Calculated properties

2H-Ge, uniaxial strain ε = -2% along [1-100] by optB88-vdW -> strain energy 3.216 meV per atom, uniaxial stress (tension positive) -2.198 GPa